Simulation summary

| Compound | Case | Functional | Remark | C-H distance at the transition state (a bond that the reaction breaks) [Å] | Lower bound on the transition state's imaginary frequency [cm-1] |
|---|---|---|---|---|---|
| bare Pt(111) facet | reaction OMe* → H2C=O* + H* (ligand's decomposition on a metal; following MeOH → OMe* + H), 1.07 nm² cell | r2SCAN+rVV10 | its electronic state is in doubt | 1.54 | 600 |